First-principles data

1. BaNbO8P2 (space group P-3m1), silicon replacing phosphorus, 25% Si: PBEsol+DMFT largest long-lived d-shell local moment in the paramagnetic state 0.838 Bohr magnetons, maximum short-time (τ = 0) d-shell moment 1.497 Bohr magnetons
2. Co2CuMnN (space group P2/m), zinc replacing copper, 1 in 6: PBEsol+DMFT largest long-lived d-shell local moment in the paramagnetic state 2.952 Bohr magnetons, maximum short-time (τ = 0) d-shell moment 3.247 Bohr magnetons
3. Mo3N4V (space group P-6m2): PBEsol+DMFT largest long-lived d-shell local moment in the paramagnetic state 0.158 Bohr magnetons, maximum short-time (τ = 0) d-shell moment 1.704 Bohr magnetons, quasiparticle mass enhancement 1.160
4. beta-B4NiO7: PBEsol+DMFT largest long-lived d-shell local moment in the paramagnetic state 1.878 Bohr magnetons, maximum short-time (τ = 0) d-shell moment 1.909 Bohr magnetons
5. MnPt2Al4 (space group R-3m): PBEsol+DMFT largest long-lived d-shell local moment in the paramagnetic state 2.642 Bohr magnetons, maximum short-time (τ = 0) d-shell moment 2.998 Bohr magnetons
6. Co2RhSc4Zn (space group R-3m), iridium replacing cobalt, 25% Ir: PBEsol+DMFT largest long-lived d-shell local moment in the paramagnetic state 0.343 Bohr magnetons, maximum short-time (τ = 0) d-shell moment 1.475 Bohr magnetons
7. GeIn2MnO6 (space group R3): PBEsol+DMFT largest long-lived d-shell local moment in the paramagnetic state 4.836 Bohr magnetons, maximum short-time (τ = 0) d-shell moment 4.853 Bohr magnetons
8. K3Mn2O8 (space group R-3m): PBEsol+DMFT largest long-lived d-shell local moment in the paramagnetic state 0.485 Bohr magnetons, maximum short-time (τ = 0) d-shell moment 1.804 Bohr magnetons
9. AuRuTa (space group I4mm): PBEsol+DMFT largest long-lived d-shell local moment in the paramagnetic state 0.103 Bohr magnetons, maximum short-time (τ = 0) d-shell moment 1.487 Bohr magnetons, quasiparticle mass enhancement 1.129
10. TaCo2Al (space group Fm-3m): PBEsol+DMFT largest long-lived d-shell local moment in the paramagnetic state 0.499 Bohr magnetons, maximum short-time (τ = 0) d-shell moment 1.457 Bohr magnetons
11. Ba2La2NiTe2O12 (space group R-3), neutral La vacancy, 38-atom cell: PBEsol+DMFT largest long-lived d-shell local moment in the paramagnetic state 1.830 Bohr magnetons, maximum short-time (τ = 0) d-shell moment 1.876 Bohr magnetons
12. Ti3InN2 (space group P63/mmc): PBEsol+DMFT largest long-lived d-shell local moment in the paramagnetic state 0.140 Bohr magnetons, maximum short-time (τ = 0) d-shell moment 1.537 Bohr magnetons
13. Co2Mo4NbTa2 (space group C2/m): PBEsol+DMFT largest long-lived d-shell local moment in the paramagnetic state 0.614 Bohr magnetons, maximum short-time (τ = 0) d-shell moment 1.750 Bohr magnetons, quasiparticle mass enhancement 1.555
14. antiperovskite InNTi3, rhodium replacing indium, 1 in 8: PBEsol+DMFT largest long-lived d-shell local moment in the paramagnetic state 0.271 Bohr magnetons, maximum short-time (τ = 0) d-shell moment 1.615 Bohr magnetons
15. MnPd5Ga (space group P4/mmm), Ag substituting for Pd (12-fold site), 1 in 20: PBEsol+DMFT largest long-lived d-shell local moment in the paramagnetic state 4.090 Bohr magnetons, maximum short-time (τ = 0) d-shell moment 4.174 Bohr magnetons
16. Hf2NbVN4 (space group P3m1): PBEsol+DMFT largest long-lived d-shell local moment in the paramagnetic state 0.309 Bohr magnetons, maximum short-time (τ = 0) d-shell moment 1.763 Bohr magnetons